First-principles data

Formula & Space group & Method & Result \\
\hline
Ni3ZnSi2 & P6/mmm & r²SCAN & resistivity times mean free path along worst axis 20.8 ×10⁻¹⁶ Ω m² \\
Ba2Pt9Ga16 & No. 71 & r²SCAN & resistivity times mean free path along worst axis 37.9 ×10⁻¹⁶ Ω m² \\
Li2PdPb2 & No. 70 & r²SCAN & resistivity times mean free path along worst axis 18.2 ×10⁻¹⁶ Ω m² \\
ZrTi7Ni5 & Imm2 & r²SCAN & resistivity times mean free path along worst axis 22.8 ×10⁻¹⁶ Ω m²; spin polarisation of current 2 % \\
Sr8CuAu2 & No. 12 & r²SCAN & resistivity times mean free path along worst axis 43.3 ×10⁻¹⁶ Ω m² \\
Sc5Rh4In & No. 123 & r²SCAN & resistivity times mean free path along worst axis 20.2 ×10⁻¹⁶ Ω m² \\
CaRhPtGa2 & No. 129 & r²SCAN & resistivity times mean free path along worst axis 25.2 ×10⁻¹⁶ Ω m² \\
VCrNi6 & No. 38 & r²SCAN & resistivity times mean free path along worst axis 13.6 ×10⁻¹⁶ Ω m²; spin polarisation of current -12 % \\
PdSi & No. 129 & r²SCAN & resistivity times mean free path along worst axis 17.4 ×10⁻¹⁶ Ω m² \\
TaPt5 & No. 65 & r²SCAN & resistivity times mean free path along worst axis 15.9 ×10⁻¹⁶ Ω m² \\
Mg2Pt3Zn & No. 65 & r²SCAN & resistivity times mean free path along worst axis 15.3 ×10⁻¹⁶ Ω m² \\
ScMnPt6 & No. 123 & r²SCAN & resistivity times mean free path along worst axis 10.2 ×10⁻¹⁶ Ω m²; spin polarisation of current 9 % \\
Ta3W3B4 & Amm2 & r²SCAN & resistivity times mean free path along worst axis 16.0 ×10⁻¹⁶ Ω m² \\
Sc2RhPdAl4 & No. 38 & r²SCAN & resistivity times mean free path along worst axis 15.4 ×10⁻¹⁶ Ω m² \\
ScIrSi2 & No. 62 & r²SCAN & resistivity times mean free path along worst axis 163 ×10⁻¹⁶ Ω m² \\
Cr4Mn5Al & No. 123 & r²SCAN & resistivity times mean free path along worst axis 28.4 ×10⁻¹⁶ Ω m²; spin polarisation of current 52 % \\
Ca2La3Ir2 & No. 12 & r²SCAN & resistivity times mean free path along worst axis 37.3 ×10⁻¹⁶ Ω m² \\
CaPd8 & No. 139 & r²SCAN & resistivity times mean free path along worst axis 9.67 ×10⁻¹⁶ Ω m² \\
Mg2RhIr2Zn5 & No. 127 & r²SCAN & resistivity times mean free path along worst axis 28.5 ×10⁻¹⁶ Ω m² \\
LaMgSi & No. 12 & r²SCAN & resistivity times mean free path along worst axis 60.0 ×10⁻¹⁶ Ω m² \\
Cr2CoIr5 & No. 38 & r²SCAN & resistivity times mean free path along worst axis 10.5 ×10⁻¹⁶ Ω m²; spin polarisation of current 53 % \\
TaNb2Pt3 & Pmma & r²SCAN & resistivity times mean free path along worst axis 26.4 ×10⁻¹⁶ Ω m² \\
MgPd3Al9 & No. 12 & r²SCAN & resistivity times mean free path along worst axis 23.9 ×10⁻¹⁶ Ω m² \\
CuMnFeTe3 & No. 11 & r²SCAN+rVV10 & resistivity times mean free path along worst axis 137 ×10⁻¹⁶ Ω m²; spin polarisation of current 17 % \\